First-principles data

crystal	space group	system	functional	remark	result
cuprite (Cu₂O)	-	gadolinium-on-copper substitution (Gd_Cu)	hybrid DFT (HSE06)	-	minimum Gd–O interatomic distance in charge state +2 2.17 Å; off-center displacement of Gd (charge state +2) 1.06 Å; minimum Gd–O interatomic distance in charge state +1 2.17 Å; off-center displacement of Gd (charge state +1) 1.10 Å
monoclinic HfO₂	P2₁/c	tantalum-on-hafnium substitution (Ta_Hf), net magnetization 0 μB (q = +1), 1 μB (q = 0)	DFT (r2SCAN)	such energies were too low in their lab check	optical ionization energy (vertical) for electron detrapping from charge 0 1.53 eV
interstitial O in a-InGaZnO₄ at a reduced density of 4.75 g/cm³	-	relative to (1/2)O₂ with EF at the CB minimum, site whose relaxed q = 0 state is a peroxy group, bonds in Å: first O to Ga 1.91 and Zn 2.03, second O to Ga 1.89 and Zn 2.20	DD-PBE0	a learned potential made the glass; not checked against measurements, and a related check on crystals missed; a single hole may be bound too weakly; one site in one model; a lower form of another sort isn't counted	defect formation energy E^f[X^q] for q = -1 -0.06 eV
zinc-blende BP	F-43m	lithium interstitial (Liᵢ), net charge +1 e	DFT (r2SCAN)	-	separation between the lithium atom and each of its 4 nearest boron atoms 2.02 Å; Li–B stretching force constant for the 4 nearest B neighbors 4.3 eV/Å²; separation between the lithium atom and each of its 6 nearest phosphorus atoms 2.32 Å; Li–P stretching force constant for the 6 nearest P neighbors 3.2 eV/Å²
CF₃COOH adsorbed on Mo(110)-(2×1)-O with 0.5 ML O in threefold hollows	-	molecularly adsorbed at 0.89 per nm²	r2SCAN+rVV10	not checked against measurements; at best metastable, as a reacted form is lower in r2SCAN+rVV10	adsorption energy E_ads (negative = exothermic) -1.19 eV
α-Ga2O3	R-3c	interstitial P	HSE06 + a hydrogenic model with r2SCAN's band mass	a lower state may be missing; the host's gap may be too narrow; this method missed its lab check	(0/+) donor level above the valence band 4.62 eV; (0/+) donor level below the conduction band 0.02 eV
the first transition state in the aqueous cleavage of the Si-O bond of Si(OH)2F-OSiH3 (a cluster model of SiO2) by OH⁻ with N(CH3)4⁺	-	3 further explicit waters, etchant at 1 mol/L, its parts already together, associative path; at this point: Si-O forms and 2 H transfers	ωB97M-V/SMD//B3LYP-D4	-	Wiberg bond index of the Si–O bond to the leaving group 0.68; charge of the central Si in Knizia's intrinsic atomic orbital scheme 1.91 e; leaving O atom charge (IAO) -1.02 e; WBI of the forming Si–O bond 0.29
interstitial O near the interface of amorphous Al2O3 on amorphous InGa3Zn2O8	-	1.6 Å into the amorphous InGa3Zn2O8 from interface 2, bonded to 1 O at charge +2, bonded to 2 Ga + 1 Zn at charge -2	hybrid DFT (HSE06)	one site in one model; includes a wider rearrangement of the stack; not converged with the cell's size; this method missed its lab check; includes rebonding	vertical CTL (+2 → +1) referenced to the VBM of a-InGa₃Zn₂O₈ 3.15 eV; energy gained by relaxing the defect in charge state +1 from the geometry of charge state +2 1.96 eV; offset ΔQ of the potential energy minima in the configuration coordinate diagram, +2/+1 13.7 amu^½ Å
gaseous BOCl2	-	name: dichlorooxoboron	CCSD(T)//ωB97X-D3(BJ)	not checked against measurements	adiabatic IP (cation undergoes rearrangement) 10.59 eV; EA (vertical) 3.63 eV; electron affinity E(optimized neutral) − E(optimized anion) 4.20 eV; anion VDE 4.79 eV
alpha-Al2O3	R-3c	W on Al's site, neutral, 3 unpaired electrons	r2SCAN + T-matrix	not checked against measurements; leaves out scattering by the defect's spin or reorientation	frequency of resonant phonon scattering 3.9 THz
bcc-Mo(110)/fcc-Cu(111) interface at an interfacial N coverage of 7.8 atoms nm⁻²	-	listed bottom to top, common cell with 11:14 surface unit cells, peak strain 1.7%, successive crystals' close-packed directions rotated 4°	PBEsol + Landauer transport	the same calculation in r2SCAN missed its lab check on sharp joins of pure metals; an idealized interface	areal resistance 1.04 fΩ m²; mean electron reflectivity seen from the lower Mo 56.3 %; average reflection probability R for electrons incident from the upper Cu side 53.0 %; area-normalized Landauer conductance 0.5231 ×10¹⁵ S/m²
bond cleavage in (CH₃)₂NNH₂* yielding CH₃N(CH₂)NH₂* and H* on the Mo/N-terminated (001) facet of β-phase Mo₂N	-	-	optB88-vdW//rev-vdW-DF2	not checked against measurements	ΔE_rxn (species adsorbed separately) -0.43 eV
amorphous mixed oxide of indium, gallium and zinc in the atomic proportions 5:1:3	-	Ga atom (bonded to 4 O at 1.83 to 1.88 Å), melt-quench model no. 3, without defects	DFT (r2SCAN)	such values missed their lab check; a learned potential made the glass	NQCC C_Q for Ga-71 6.1 MHz; EFG asymmetry parameter η 0.43
HfF4(100)	-	reaction HfBr3* + F* → Hf vacancy + HfFBr3(g) at a top Hf atom (originally bonded to 6 F), 1.52 nm² cell	RPBE//r2SCAN+rVV10	not checked against measurements; a state may be metastable	energy change on desorption of the etch product -0.59 eV
amorphous mixed oxide of indium, gallium and zinc in the atomic proportions 3:2:1	-	Ga atom (bonded to 4 O at 1.79 to 1.86 Å), melt-quench model no. 2, without defects	HSE06 on r2SCAN geometries	such values missed their lab check; a learned potential made the glass; the sign means little, as η is near 1	NQCC C_Q for Ga-71 13.9 MHz
MgO	-	boron-vacancy pair (B_Mg–v_O), charge state +3, Cs symmetry	RPBE at r2SCAN's lattice	-	average distance between the defect B atom and 3 neighboring O atoms 1.414 Å
bare NiSi(010), in the setting Pnma, whose b is the shortest axis	-	C atom (bonded to 3 H and N) of intact adsorbed HNEtMe, coverage 0.89 per nm²	RPBE ΔSCF on r2SCAN+rVV10 geometries	its lab check passed, but had no case like this; the thin slab distorts; the surface is metastable, as it has a lower form	carbon 1s electron binding energy below the Fermi level after calibration against a single experimental peak 286.40 eV
solid InF₃	R-3c	etch reaction InF3(s) + 2 HI(g) → InFI2(g) + 2 HF(g)	HSE06-D3(BJ)//r2SCAN+rVV10	only r2SCAN+rVV10 has a lab check's verdict	energy change of the overall reaction per etched atom 1.10 eV
amorphous mixed oxide of indium, gallium and zinc in the atomic proportions 1:1:4	-	O atom (bonded to 1 In, 1 Ga and 2 Zn; 3.47 Å from the defect) at interstitial H (charge -1; as a hydroxyl; nearest metals Zn at 2.2 Å, Zn at 2.7 Å, In at 2.7 Å, Zn at 2.7 Å and Zn at 2.8 Å)	HSE06 on r2SCAN geometries	such values missed their lab check; a learned potential made the glass; it may ionize in a larger cell; metals trap two of the electrons, and in HSE06 such forms are almost never as stable as charge +1	¹⁷O quadrupole coupling constant (C_Q) 2.36 MHz
electron-impact polar dissociation of NiH gas to H⁻ + Ni⁺	-	-	r2SCAN-D4//ωB97X-D3(BJ)	not checked against measurements; the double hybrid and the other functionals disagree	reaction threshold energy from thermochemistry at 0 K 10.40 eV
beta-Si₃N₄	P6₃/m	palladium-on-silicon substitution (Pd_Si), net magnetization 1 μB (q = +1), 2 μB (q = 0)	DFT (r2SCAN)	the spin is unsure; such barriers missed their lab check, and real ones can be far lower	classical barrier for hole capture at charge state 0 (configuration-coordinate diagram) 0.09 eV
pair of neutral In and Ta atoms in vacuum	-	lowest state found, E(AB) − E(A) − E(B)	scalar-relativistic MP2	not checked against measurements; lacks spin-orbit coupling, which matters here	interatomic potential at 1.1 Å 171.5 eV; interatomic potential at 1.2 Å 112.4 eV; interatomic potential at 1.3 Å 74.19 eV; interatomic potential at 1.4 Å 49.29 eV; interatomic potential at 1.5 Å 32.92 eV; interatomic potential at 1.6 Å 22.04 eV
clean C54 TiSi₂(001) surface	-	C atom (bonded to H and 3 F) of intact adsorbed CHF3, θ = 0.64 nm⁻²	RPBE ΔSCF on r2SCAN+rVV10 geometries	its lab check passed, but had no case like this; the thin slab distorts; the surface is metastable, as it has a lower form	carbon 1s electron binding energy below the Fermi level after calibration against a single experimental peak 292.32 eV
bilayer of MoSSe (S-Mo-Se from the bottom) on MoSSe (Se-Mo-S from the bottom) sliding from AbA BaB to AbA CbC stacking	-	stacking sequence read from the bottom up, capital letters denote anions	rev-vdW-DF2	not checked against measurements	in-plane lattice constant held at the single-layer value 3.228 Å
Si₄O₅N₂/Si(001)	-	Si atom (bonded to 4 Si at 2.35 to 2.44 Å; 3.8 Å from the defect's centre; 3.2 Å into the Si from the interface) at a Si vacancy (charge 0; 0.6 Å into the Si from the interface) in a stack	HSE06 ΔSCF	atoms' shifts narrowly missed their lab check; one small model of the interface; atoms move off their sites; the frozen core made Si's shifts 12% too large in test molecules	silicon 2p core-electron binding energy relative to its average inside the Si with the defect absent 0.11 eV
HfZrO₄	Pc	rhodium-on-hafnium substitution (Rh_Hf), polar orthorhombic phase, Hf and Zr in alternate (001) planes, charge -1, atom: O with 1 Hf at 2.02 Å and 2 Zr at 2.02 to 2.14 Å, 2.9 Å from the defect	PBEsol ΔSCF on r2SCAN geometries	such values missed their lab check	O 1s core-level shift relative to the same site in the perfect crystal -0.65 eV; ΔEB(O 1s) relative to the perfect-crystal O site average -0.42 eV
the gas-phase reaction FeCpEt(CO)2 → FeCpEt(CO) + CO	-	-	a collision-limit estimate on r2SCAN-D4//PBE0-D3(BJ)	not checked against measurements; a ground state's spin is unsure	upper bound on log10(k∞/s⁻¹) at 200 °C 0.1; upper bound on log10(k∞/s⁻¹) at 300 °C 3.2; upper bound on log10(k∞/s⁻¹) at 400 °C 5.3
the gas-phase dissociation Ga(SH)3 → Ga(SH)2 + SH	-	-	r2SCAN-D4//ωB97X-D3(BJ)	not checked against measurements	ΔE_diss(0 K) 3.36 eV
Lu-doped layered hexagonal AlN (25% of cation sites, layers held flat)	-	cell and ions relaxed to zero stress, single Al₃₆Lu₁₂N₄₈ SQS cell	r2SCAN+rVV10	not checked against measurements	a lattice parameter 3.432 Å; cell length c 4.378 Å
amorphous In-Ga-Zn oxide (In:Ga:Zn = 1:2:1)	-	O atom (bonded to 3 In and 1 Ga; 3.71 Å from the defect) at interstitial H (charge +1; as a hydroxyl; nearest metals In at 2.5 Å, Ga at 2.5 Å, In at 2.6 Å, Ga at 3.0 Å and Ga at 3.0 Å)	DFT (r2SCAN)	not checked against measurements; a learned potential made the glass; includes a lasting rearrangement of the glass; without the cell's charged background, about 0.2 eV higher per unit of positive charge; with the core hole its sign may differ	initial-state O 1s core-level binding energy shift relative to the O average in the defect-free film 0.32 eV; initial-state chemical shift of the O 1s XPS binding energy from the same atom's defect-free value 0.04 eV
Ca-substituted perovskite BaZrO₃ (2 Ca on Ba sites per 8 formula units)	-	Pmm2 structure, single quasi-random cell, no applied stress, pseudo-cubic axes a, b, c from shortest to longest	r2SCAN+rVV10	not checked against measurements; the perovskite cell's tilts and polarity may come from its cation order	mean octahedron–anion–octahedron bond angle 162.2 deg
surface step CCH₂CH₂CCCH₂CHC* + O* → CCH₂CH₂CCCHCHC* + OH* on the (111) face of iridium	-	-	RPBE//rev-vdW-DF2	a much lower path may exist	ΔE‡ from the separately adsorbed reactants 1.45 eV